Calculated properties

W$_{2}$Si (space group P$\bar{3}$m1, #164) | LDA | atomic volume: 14.5 Å³/atom
AuCoPd$_{2}$ (space group P4/mmm, #123) | EAM (force field) | bulk modulus B$_{0}$: 184 GPa
RhNaCl$_{6}$ (space group R$\bar{3}$, #148) | WC | min. optical phonon freq. at Γ (imag. as negative): 86.13 cm^-1
Fr2WOCl5 (space group I4mm), +2% biaxial strain in the (001) plane | HSE12 | calculated energy gap: 0.00 eV
wurtzite CdS, -2.25% uniaxial strain along [1-100] | LDA | calculated energy gap: 1.17 eV [experiment: unstrained CdS (wurtzite, P63mc): band gap = 2.42 eV (at Γ)]
YIn$_{3}$Sb$_{2}$S$_{6}$ (space group Cm, #8) | rMS-RPBEl (remark: doubtful: it includes the strain energy of another functional's geometry) | heat of formation: -0.55 eV per atom
Mg2NiO3 (space group Immm), -1.5% uniaxial strain along [100] | LDA | largest local magnetic moment (spin contribution): 1.378 μ_B | strain energy E$_{s}$: 1.958 meV atom⁻¹ | σ$_{uniaxial}$ (tensile > 0): -4.717 GPa
MoW$_{3}$S$_{5}$Se$_{3}$ (space group P3m1, #156), +0.8% uniaxial strain along [11-20] | CHGNet 0.3.0+D3(BJ) (machine-learned potential) | min. optical phonon freq. at Γ (imag. as negative): 12.23 cm^-1
Ba3Zn2P4 (space group C2/m) | r²SCAN | heat of formation: -1.02 eV per atom
W$_{2}$Ni$_{2}$TiHf (space group Imm2, #44) | HSE03 (remark: without LO-TO splitting) | highest-frequency Γ mode without LO–TO splitting: 302 cm^-1
Ru$_{3}$Nb$_{2}$La (space group P4/mmm, #123) | PBEsol | min. optical phonon freq. at Γ (imag. as negative): 58.83 cm^-1
Al$_{3}$Rh$_{2}$Ti (space group P4/mmm, #123), +1.5% biaxial strain in the (001) plane, other dimensions held | r²SCAN | D(E) averaged from about 0.2 eV below to about 0.2 eV above E$_{F}$: 0.387 states/eV per atom | strain energy E$_{s}$: 7.551 meV atom⁻¹ | ⟨σ$_{∥}$⟩ (tension positive): 5.515 GPa
WB$_{4}$ (space group P6$_{3}$/mmc, #194) | r²SCAN | resistivity ρ at 300 K: 13.2 μΩ cm
In$_{2}$Cu$_{2}$AuPdZr$_{2}$ (space group P$\bar{4}$m2, #115) | r²SCAN | heat of formation: -0.48 eV per atom
CaTaNO2 (space group P4mm) | SevenNet-l3i5 (machine-learned potential) | bulk modulus B$_{0}$: 102 GPa
CdIn2SnO6 (space group R3), +3% uniaxial strain along [1-100] | r²SCAN | min. optical phonon freq. at Γ (imag. as negative): 102.9 cm^-1 | ⟨ε$_{∞}$⟩: 4.504 | static refractive index n(0) averaged over directions: 2.122
MoTiCSi (space group Pmm2, #25) | PET-MAD-S 1.6 (machine-learned potential) | heat of formation: -0.26 eV per atom
AuI (space group C2/m, #12) | rev-vdW-DF2 (remark: without LO-TO splitting) | highest-frequency Γ mode without LO–TO splitting: 170 cm^-1
MgWS4 (space group C2/c) | r²SCAN (remark: doubtful) | hole effective mass m$_{h}$* harmonically averaged over directions: 0.445 m_e
Zn$_{4}$LaCa (space group F$\bar{4}$3m, #216) | N12 | heat of formation: -0.26 eV per atom
Sc$_{6}$Se$_{3}$TeO$_{2}$ (space group C2/m, #12) | SevenNet-l3i5 (machine-learned potential) | atomic volume: 18.0 Å³/atom
AgCuAl2S4 (space group I-42m) | PBEsol | heat of formation: -0.78 eV per atom
EuOCl (space group R$\bar{3}$m, #166) | HISS | largest local magnetic moment (spin contribution): 5.949 μ_B
zinc blende AlP | DSH | calculated energy gap: 2.53 eV [experiment: band gap = 2.5 eV (300 K)]
Ga$_{2}$Ni$_{9}$Ge (space group P$\bar{3}$m1, #164) | mBEEF | magnetic moment: 0.21 μ_B/atom
Sr$_{2}$OI$_{2}$ (space group Ibam, #72), -1% biaxial strain in the (100) plane | HSE06 | calculated energy gap: 4.46 eV
Ir3Ga2Al (space group P4/mmm), +1.5% biaxial strain in the (001) plane, other dimensions held | HSE06 | calculated energy gap: 0.00 eV
RbNaLiSb (space group R3m) | PBEsol | shear modulus (VRH average): 8.57 GPa | VRH-averaged elastic modulus E: 21.23 GPa | elastic stiffness constant C$_{11}$: 39.91 GPa | elastic stiffness constant C$_{12}$: 7.94 GPa | elastic stiffness constant C$_{13}$: 3.11 GPa | elastic stiffness constant C$_{33}$: 20.91 GPa
K$_{4}$Se$_{3}$S (space group P3m1, #156) | r²SCAN | ⟨ε$_{∞}$⟩: 3.528 | static refractive index n(0) averaged over directions: 1.878
Cd$_{5}$S$_{3}$Se$_{2}$ (space group I$\bar{4}$m2, #119), +2% uniaxial strain along [001] | Stillinger-Weber (force field) | min. optical phonon freq. at Γ (imag. as negative): 61.28 cm^-1
MoKCs$_{2}$BrF$_{5}$ (space group I4mm, #107), +1.5% biaxial strain in the (001) plane | PBEsol | min. optical phonon freq. at Γ (imag. as negative): 48.86 cm^-1
HfNbCGa (space group P63mc) | LDA | atomic volume: 14.6 Å³/atom